Calculated properties

## La2NiGaSi2 (lanthanum nickel gallium silicide) (Imm2)
AM05 results
remark: doubtful: it includes the strain energy of another functional's geometry
formation energy from the elements: -0.74 eV atom⁻¹

## intermetallic Sc2Zn3Al (P63/mmc)
MACE-MPA-0 (machine-learned potential) results
formation energy from the elements: -0.39 eV atom⁻¹

## Ni2PdSi4 (nickel palladium silicide) (Cm)
DFT-PBEsol results
formation energy from the elements: -0.42 eV atom⁻¹

## ZnSnAsSb (Cc)
SG4 results
formation energy from the elements: -0.04 eV atom⁻¹

## intermetallic SrCa4Au2 (P21/m)
hybrid DFT (HSE06) results
remark: doubtful: it includes the strain energy of another functional's geometry
formation energy from the elements: -0.45 eV atom⁻¹

## Ba2Sc2CuAgSe6 (Pm)
DFT (LDA) results
remark: doubtful: it includes the strain energy of another functional's geometry
formation energy from the elements: -1.55 eV atom⁻¹

## Hg3STe2 (Cmc21)
r²SCAN+SOC results
remark: doubtful: it includes the strain energy of another functional's geometry
formation energy from the elements: -0.22 eV atom⁻¹

## Y2Rh3Cu (R-3m)
hybrid DFT (HSE06) results
formation energy from the elements: -0.73 eV atom⁻¹